Simulation summary

| Formula | Case | Method | Remark | Result |
|---|---|---|---|---|
| amorphous HfO2 with 6.7 OH per nm² | (cyclopentadienyl)tris(dimethylamido)hafnium adsorbed on a full inhibitor layer of methanethiol (bound by MeSH + OH* → CH3S* + H2O; 3.3 per nm²), 1.19 nm² cell, gas at 10 Pa | transition-state theory on r²SCAN+rVV10 | not checked against measurements; one patch of a glass that a learned potential made; with estimated vibrations | log10(equilibrium coverage) of the molecularly adsorbed species at 250 °C, as a fraction of sites and with reactions neglected -6.3 |
| bare ruthenium(0001) | bis(ethylcyclopentadienyl)ruthenium adsorbed on a full inhibitor layer of 1-hexyne (bound by BuCCH → C6H9* + ½ H2; 6.3 per nm²), less one molecule per cell,, 1.57 nm² periodic slab, gas held at 10 Pa | transition-state theory on rev-vdW-DF2//r²SCAN+rVV10 | not checked against measurements; with estimated vibrations | log10(equilibrium coverage) of the molecularly adsorbed species at 250 °C, as a fraction of sites and with reactions neglected -9.9 |
| bare platinum(111) | MoO2Cl2 adsorbed on a full inhibitor layer of acetylacetone (enol) (bound by Hacac → C5H7O2* + ½ H2; 2.4 per nm²), 1.67 nm² periodic slab, gas held at 10 Pa | transition-state theory on r²SCAN+rVV10 | not checked against measurements; with estimated vibrations | log10(equilibrium coverage) of the molecularly adsorbed species at 400 °C, as a fraction of sites and with reactions neglected -8.0 |
| a-SiO2 slab with 4.1 surface OH per nm² | MoCl5 adsorbed on a full inhibitor layer of butyltrihydroxysilane (bound by Si(nBu)(OH)3 + H* → SiC4H11O2* + H2O; 2.8 per nm²), less one molecule per cell,, 1.45 nm² periodic slab, gas held at 10 Pa | transition-state theory on optB88-vdW//r²SCAN+rVV10 | not checked against measurements; one patch of a glass that a learned potential made; the slab has a lower form; with estimated vibrations | log10(equilibrium coverage) of the molecularly adsorbed species at 400 °C, as a fraction of sites and with reactions neglected -3.3 |